Simulation summary

With r²SCAN, we obtain for a free-standing 2.97 nm thick (110) film of OsAl [Pm-3m] (14 atomic layers) (remark: not checked against measurements) an energy ΔE above the bulk crystalline phase (T = 0 K) of 0.150 eV per atom and a surface excess energy based on nominal area at 0 K of 2.64 J/m2.